First-principles data

- Pb4S2SeTe [C2/m], (100) surface, 14.0 Å film: LDA electron affinity 4.27 eV
- ZrSnSe4, sheet: GGA-PBEsol (remark: doubtful) electron affinity 4.90 eV
- (11-20)-oriented Li3CuCl4 surface [R3m, #160], thickness t = 7.6 Å: r²SCAN electron affinity 2.15 eV
- Ba3Mg2As4 [C2/m], (010) surface, 9.1 Å film: GGA-PBEsol electron affinity 2.95 eV
- (11-20)-oriented Sc2SbS surface [R3m, #160], thickness t = 7.4 Å: HSE (remark: doubtful) electron affinity 3.69 eV
- CdGeO3 perovskite [Pnma], (001) surface, 10.5 Å film: HSEsol+SOC electron affinity 4.98 eV
- (001)-oriented AuInTe2 surface [I-42m, #121], thickness t = 20.7 Å: HSE (remark: doubtful: the cell may not be fully relaxed) electron affinity 4.04 eV
- (11-20)-oriented Ga4AlP3As2 surface [R3m, #160], thickness t = 7.8 Å: r²SCAN+SOC electron affinity 4.08 eV